We ran r2SCAN on r2SCAN+rVV10 geometries on intact adsorbed tBuOH on amorphous SiO2 with 4.1 OH groups/nm² (adsorption density 0.69 nm⁻²) (remark: one small patch, and a learned potential made the glass; the surface is metastable, as it has a lower form) and found that its shift of the vacuum level by the adsorbate (relative to the adsorbate-free surface) is 0.12 eV.
When reacted GeCl4 (split into Cl3Ge (on Si) and Cl (on Si)) on Si(100)-(2×1), with one OH and one H on each dimer, and every OH on the same side of the row (coverage 0.85 per nm²) is calculated with r2SCAN on r2SCAN+rVV10 geometries (remark: the surface is metastable, as it has a lower form; includes a rearrangement of the slab; other products may be lower), the shift of the vacuum level by the adsorbate (relative to the adsorbate-free surface) is 0.83 eV.
When intact adsorbed GaEt3 on clean (001) face of HfO2 in the monoclinic phase (adsorption density 0.95 nm⁻²) is calculated with r2SCAN on r2SCAN+rVV10 geometries (remark: the surface is metastable, as it has a lower form), the shift of the vacuum level by the adsorbate (relative to the adsorbate-free surface) is -0.42 eV.
When reacted Si2Cl6 (split into Cl4Si2 (on N and Si) and 2 × Cl (on Si)) on beta-Si3N4 (0001) (clean surface) (adsorption density 0.67 nm⁻²) is calculated with r2SCAN on r2SCAN+rVV10 geometries (remark: the surface is metastable, as it has a lower form; other products may be lower), the shift of the vacuum level by the adsorbate (relative to the adsorbate-free surface) is -0.12 eV.